Formula	Space group	Case	Functional	Remark	Calculated energy band gap [eV]	lab value
La2CrAlO6	P4/mmm	-	HSE06 hybrid DFT	not the ground state	3.34	-
CaGeAs2	I-42d	at 0.5 GPa	PBEsol+SOC	doubtful: the gap is so narrow that the bands may be crossed or inverted	0.11	-
PbN3Br	P21/m	-	r2SCANh	-	3.84	-
A15 Mo3Pt	Pm-3n	+2% biaxial strain in the (001) plane	HSE06 hybrid DFT	-	0.00	unstrained Mo3Pt (A15, Pm-3n): band gap 0 eV (a metal, no gap)
C6H16O14	P-1	at 4 GPa	HSE06+D3	-	7.14	-
Zr4MoGa3	I4/mcm	at 4 GPa	HSE12s	-	0.00	-
Cu2PbS2Te	Imm2	at 1 GPa	DFT (PBEsol)	-	0.00	-
NbVNi12In2	I4/mmm	-	MS-PBEl	-	0.00	-
LaScOSe2	P4/nmm	-	HSE06 hybrid DFT	-	0.83	-
LuAgMo2O8	P-3m1	at 10 GPa	N12-SX	-	4.13	LuAgMo2O8 (scheelite-type, I41/a) at ambient pressure: band gap 3.08 eV
Mg4IrPtAl2	P-6m2	-1% biaxial strain in the (0001) plane	HSEsol	-	0.00	-
BaZnCd6	P4/mmm	-	MS-B86bl	-	0.00	-
Al2GeS	I-42d	at 2 GPa	B1WC	-	1.82	-
SrPdCuZn	R3m	-	DFT-LDA	-	0.00	-
FePtSi	P63/mmc	-	PBEsol+SOC	-	0.00	-
platinum disulfide	P63mc	-	GW (G₀W₀@HSE06)	-	1.89	PtS2 (P-3m1): band gap 0.95 eV
La2GaAl2Pb	P-6m2	on the lattice of La2GaAl2Ge	HSE06 hybrid DFT	-	0.00	-
In2AlPN4	Pm	-	DFT-LDA	-	0.00	-
Mo2TiS6	P-31m	-	HSE06 hybrid DFT	-	0.00	-
Ta3NbO10	Cm	-1.6% biaxial strain in the (001) plane	HSE06 hybrid DFT	-	3.74	-
silver metasilicate	P212121	-0.8% uniaxial strain along [010]	r2SCANh	-	1.73	-
InGa3N2As2	R3m	at 12 GPa	HSE06 hybrid DFT	-	0.00	-
Au2AgSn	R3m	-	HSE06 hybrid DFT	-	0.00	-
Rb2GeBr2I2	I4/mmm	+2% biaxial strain in the (001) plane	LAK	-	1.69	-
NiZn2In	P63/mmc	-	HSE06 hybrid DFT	-	0.00	-
C6H16Al2Cl4N2	P-1	-1% uniaxial strain along [010]	HSE06+D3	-	6.99	-
PtTaF6	Fm-3m	-	rMS-RPBEl	-	0.00	-
MnAl3	P42/mnm	+1.6% biaxial strain in the (001) plane	BLYP	-	0.00	unstrained MnAl3 (phase not stated): band gap 0 eV (metallic, no gap)
vanadium carbide	P-6m2	-	HSE03	-	0.00	VC (NaCl type, Fm-3m): band gap 0 eV (a metal, no gap)
Mn2GeSe4	I-42m	-	HSE12s	-	2.09	-
IrTi4Al5	P4/mmm	-	HSEsol	-	0.00	-
C14H20CuF12N2O2	P2/c	-	GW (G₀W₀@r2SCAN)	-	5.13	-